DFT results

4H-SiC [No. 186], F_C-V_C complex, 4H polytype, charge 0, spin 1/2, on the quasi-cubic site of C and the quasi-cubic site of C, about C1 symmetry, nucleus: C with 4 Si at 1.86 to 1.89 Å, 1.86 Å from the atom with the most spin by hybrid DFT (HSE06) -> ¹³C hyperfine tensor eigenvalue with the smallest absolute value 0.82 MHz, principal ¹³C hyperfine coupling constant of intermediate magnitude 0.89 MHz, A(¹³C) principal value (largest in magnitude) 10.4 MHz, core-polarization contribution to the ¹³C isotropic hyperfine coupling constant -1.98 MHz